Calculated properties

formula  symmetry  system  functional  remark  formation enthalpy [eV]
AuLaOS  Cmme, No. 67  neutral La on the Au site, 32-atom cell, chemical potentials of the pure elements  HSE06  doubtful: it includes the strain energy of another functional's geometry  -1.5
IrRuTaMg  F-43m, No. 216  neutral Ta on the Ru site, 32-atom cell, chemical potentials of the pure elements  r²SCAN+D3(BJ)  -  2.7
PtIrZr2Si2  Pmn21, No. 31  neutral Zr on the Ir site, 24-atom cell, chemical potentials of the pure elements  r²SCAN+rVV10  -  2.4
BaAlSiF  P4/nmm  neutral Si vacancy, 32-atom cell, from the pure elements  r²SCAN  doubtful  1.5
CsNa2H2F  Immm  neutral H vacancy, 30-atom cell, from the pure elements  BEEF-vdW  doubtful: it includes the strain energy of another functional's geometry  1.2
Co5CrAs  P4/mmm, No. 123  neutral As on the Co site (12-fold site), 28-atom cell, chemical potentials of the pure elements  r²SCAN  doubtful: the cells may be in different spin or electronic states, so their differences needn't come from the stated change  1.0
ZnNi2IrSc4  R-3m, No. 166  neutral vacant Zn site, 32-atom cell, chemical potentials of the pure elements  PET-OMat-S (machine-learned potential)  -  0.9
HfZrSn2S8  I-4m2  neutral Hf-on-Sn antisite (site 1 of 2), 24-atom cell, from the pure elements  rev-vdW-DF2  doubtful: it includes the strain energy of another functional's geometry  -2.6